| Formula | Space group | Functional | Bulk modulus [GPa] |
|---|---|---|---|
| Ag2AlGaSTe3 | P1 | PET-OMAD-S (machine-learned potential) | 49 |
| As11Ga6In6P | Amm2, No. 38 | DFT-HSE06 | 60 |